compound, space group, case, theory, remark, result, measured
alpha-CdIn2Se4, -, [100] axis strained uniaxially by -2.4%, PBEsol, -, lattice constant c 5.964 angstrom; density 5.544 g/cm3; average nearest-neighbour interatomic distance 2.609 angstrom; smallest first-neighbour distance of cadmium 2.639 angstrom; largest Cd–ligand distance in the first coordination shell 2.639 angstrom; average transverse strain 0.995 %, "unstrained CdIn2Se4 (P-42m): density = 5.54 g/cm³ (direct experimental density, not x-ray); unstrained CdIn2Se4 (α, P-42m): a = 5.81, c = 5.81 Å (300 K)"
NbMoN2, P-3m1, -1.2% biaxial strain in the (10-10) plane, PBE, -, average volume per atom 10.3 Å3/atom, -
PbBi2Te4, -, atomically thin sheet, PBEsol, -, ionisation energy 5.41 eV, -
Ta3W2C5, I4/mmm, -, r2SCAN, -, calculated band gap 0.00 eV, -
Sn2GeSi3N8, Pm, "+2.4% uniaxial strain along [001], other dimensions held", LDA, -, calculated minimum direct band gap 1.841 eV, -
In2CS, P3m1, -, PBEsol, doubtful, ΔE_f 0.26 eV per atom, -
GeSi2N4, P21/m, -, GLLB-SC, -, hole effective mass m_h* harmonically averaged over directions 1.389 m₀, -
MgZnAl4O8, F-43m, +1.2% biaxial strain in the (001) plane, rigid-ion Morse (force field), -, "E(ε) − E(0) 1.750 meV atom⁻¹; average in-plane normal stress (+ tensile, − compressive) 2.462 GPa", -
MnSb2F12, -, sheet, HSE03, -, largest atomic spin magnetic moment 4.287 μ_B, -
L12 MnNi3, Pm-3m, -, PBE, -, magnetization M 1.15 Bohr magnetons per atom, "saturation moment per atom = 1.1 μB (Cu3Au type, 0 K, ordered state)"
NaPb3, Pm-3m, -, PET-MAD-S 1.6 (machine-learned potential), -, polycrystalline shear modulus in the Voigt-Reuss-Hill approximation 11.76 GPa; VRH-averaged elastic modulus E 31.59 GPa; elastic constant C11 44.09 GPa; elastic constant C12 28.11 GPa; elastic constant C44 15.25 GPa; Poisson's ratio ν_H in the Hill approximation 0.343, -
MnS2, Pa-3, -, revPBE, -, magnetization M 0.34 Bohr magnetons per atom, -
In2PAs, P-4m2, under biaxial strain of +2.25% in the (001) plane, PBE+D3, -, frequency of the lowest Γ-point optical mode (negative values denote imaginary frequencies) 53.08 cm⁻¹, -
Nb4BPTe2, P-3m1, -, SevenNet-l3i5 (machine-learned potential), -, ΔE_f -0.55 eV per atom, -
PtNi2, Immm, -, PBEsol, -, "near-Fermi-level density of states (DOS, window half-width ≈ 0.2 eV) 1.493 states/eV per atom; avg. Fermi velocity v_F 2.666 10⁵ m/s; spin polarization ratio near the Fermi energy -68.33 %; largest atomic spin magnetic moment 0.679 μ_B", -
SrMnCoAs2, I-4m2, under biaxial strain of +0.8% in the (001) plane, MACE-MPA-0 (machine-learned potential), -, "E(ε) − E(0) 0.622 meV atom⁻¹; average in-plane normal stress (+ tensile, − compressive) 0.659 GPa", -
WMoSe2Te2, P3m1, "-1.5% biaxial strain in the (0001) plane, other dimensions held", PBE+rVV10L, -, hole effective mass m_h* harmonically averaged over directions 1.152 m₀, -
SnGe3Se4, Pm, -, r2SCAN, doubtful: it includes the strain energy of another functional's geometry, ΔE_f -0.25 eV per atom, -
PbCdS2, R-3m, constrained to the PbCdSe2 lattice, revPBE, -, calculated minimum direct band gap 1.072 eV, -
AuAlS2, P4/mmm, -0.5% biaxial strain in the (010) plane, rev-vdW-DF2, -, lattice constant c 5.091 angstrom; density 6.869 g/cm3; average nearest-neighbour interatomic distance 2.545 angstrom; smallest first-neighbour distance of gold 2.545 angstrom; largest Au–ligand distance in the first coordination shell 2.615 angstrom; (010) out-of-plane strain 0.519 %, -
InGa3Sb3As, P3m1, -, PET-OMAD-S (machine-learned potential), -, elastic constant C44 19.29 GPa; Poisson's ratio ν_H in the Hill approximation 0.293; empirically predicted hardness H_V 3.476 GPa; longitudinal wave velocity of the polycrystalline aggregate 3.756 km s⁻¹; S-wave velocity of the polycrystalline material 2.034 km s⁻¹; Debye temperature derived from elastic moduli 221.2 K, -
Ti4CrMoN6, C2/m, [100] axis strained uniaxially by +1.2%, CHGNet 0.3.0 (machine-learned potential), -, average volume per atom 9.6 Å3/atom, -
ScGaN2, R-3m, -, LDA, -, ΔE_f -1.35 eV per atom, -
Cu2ZnSnSe4, I-42m, -1.6% biaxial strain in the (001) plane, SevenNet-0 (machine-learned potential), -, "E(ε) − E(0) 1.992 meV atom⁻¹; average in-plane normal stress (+ tensile, − compressive) -0.850 GPa", -